Calculated properties

Au$_5$Ag$_3$Li$_3$ (space group Cm) by vdW-DF-cx (remark: doubtful: it includes the strain energy of another functional's geometry) => E$_{mix}$ (ref. Li$_3$Au$_8$ and Li$_3$Ag$_8$, both C2/m) -31.68 meV/atom
Au$_4$Ag$_4$Li$_3$ (space group Cm) by OFR2 (remark: doubtful: it includes the strain energy of another functional's geometry) => E$_{mix}$ (ref. Li$_3$Au$_8$ and Li$_3$Ag$_8$, both C2/m) -38.41 meV/atom